Calculated properties

PBEsol gives Cd2Zn3Te5 in No. 119 (shear strain of +1.2% between the [100] and [001] directions) a strain energy of 0.348 meV per atom and a shear stress of 0.306 GPa. PET-OMat-S (machine-learned potential) predicts that ReRh2 in No. 71 has a shear modulus (VRH average) of 153.9 GPa, a Hill Young's modulus E_H of 391.2 GPa, a ν_H of 0.271, an isotropic aggregate V_P of 5.670 km/s, a transverse sound velocity v_t of the polycrystalline aggregate of 3.178 km/s and a Debye temperature from elastic constants of 434.4 K. HSE06 predicts that MoPt3Zn2 in P4/mmm has a cell volume per atom of 14.5 Å3/atom. HSE06+D3 predicts that orthorhombic SiS2 (ε_[100] = -1.5%, uniaxial) has a lowest ω_opt(Γ) (< 0 if imaginary) of 68.13 cm-1. HSE06 gives Rh5Ni in P4/mmm a lowest ω_opt(Γ) (< 0 if imaginary) of 98.60 cm-1. PET-MAD-S 1.6 (machine-learned potential) predicts that CsAuBr6 in No. 148 (remark: doubtful: the cell is unstable against strain in DFT) has an elastic constant C11 of 15.36 GPa, an elastic constant C12 of 9.50 GPa, an elastic constant C13 of 5.94 GPa, an elastic constant C33 of 26.49 GPa and an elastic constant C44 of 0.84 GPa. GW (G₀W₀@PBE) predicts that TaMoS3Te in No. 156 has a density of electronic states g(E) within roughly 0.2 eV on either side of the Fermi level of 0.400 states/eV per atom. PET-OMat-S+D3(BJ) (machine-learned potential) predicts that ScAlN2 in No. 115 ((001) in-plane biaxial strain of -1%) has a strain energy of 1.564 meV per atom and an average in-plane stress (tensile positive) of -2.070 GPa. PBEsol predicts that CaZnSi in No. 109 has a density of electronic states g(E) within roughly 0.2 eV on either side of the Fermi level of 0.471 states/eV per atom, a shear modulus (VRH average) of 38.08 GPa, a Hill Young's modulus E_H of 95.16 GPa, an elastic constant C11 of 96.71 GPa, an elastic constant C12 of 41.83 GPa and an elastic constant C13 of 37.29 GPa. LDA gives SrCaAg2Cu2Si4 in No. 21 a cell volume per atom of 17.3 Å3/atom. HSE06 gives B20 RuSi (ε = +1% along [110], all other strain components zero) (remark: without LO-TO splitting) an ω_max(Γ) of 457 cm-1. r2SCAN gives kesterite Cu2CdGeSe4 in I-4 a lattice parameter along the a axis of 5.692 angstrom, a lattice parameter c of 11.44 angstrom, a theoretical density of 5.625 g/cm³, a mean nearest-neighbour (NN) spacing of 2.437 angstrom and a mean separation ⟨d⟩ between selenium and its 4 closest neighbors of 2.473 angstrom. Experimentally, Cu2CdGeSe4 (α, stannite type, I-42m) has a density of 5.45 g/cm³. HSE06 predicts that CsCoO2 in No. 129 (remark: not the ground state) has a ΔH_f of -1.36 eV per atom. HSE06 gives Mg4NbS5 in I4/m a ΔH_f of -1.26 eV per atom. LDA+U gives KLiBeTe2 in No. 156 an electron effective mass of 0.21 m_0. HISS predicts that ZnCo3Al2 in P4/mmm (on the lattice of MgCo3Al2) has a density of electronic states g(E) within roughly 0.2 eV on either side of the Fermi level of 0.194 states/eV per atom.